Ag2HgGeS2Se2 (space group Fmm2), on the lattice of Ag2HgSnS2Se2 | HSE | computed band gap: 0.73 eV
AlB2N3 (space group P-4m2), +1.5% equibiaxial strain in (001) | OFR2 | V/N: 7.5 Å3/atom
In5SnSb3Te (space group P1) | r²SCAN (remark: without LO-TO splitting) | highest phonon wavenumber at q = 0 (without LO–TO splitting): 189 cm-1
Mg2ZrS4 (space group C2/m) | DFT-LDA | ΔEf: -1.47 eV atom⁻¹
RuPd2NiGe2 (space group P-4m2), +1.5% uniaxial strain along [001] | r²SCAN | wavenumber of the lowest-lying optical phonon at the Brillouin zone centre (negative if imaginary): 74.98 cm-1
AsPO4 (space group Cmcm) | r²SCAN | average electronic part of the relative permittivity: 3.369 | zero-frequency electronic refractive index (directional average): 1.836
TaHfInC (space group P-6m2) | r²SCAN | N(E) within ~0.2 eV of EF: 0.301 states/eV per atom
Zn2CdGe3As6 (space group C2) | HSEsol | computed band gap: 0.00 eV